At the r²SCAN+rVV10 on rev-vdW-DF2 geometries level, an ordered monolayer of the thiol C12H23F3S (R-SH → RS* + ½ H2, R = 12,12,12-trifluorododecyl) on bare TiN(100) (4.48 molecules per nm², 2 per cell) (remark: this kind of calculation missed its lab check; such changes were mostly too negative) shows a coating-induced work function change of 2.98 eV.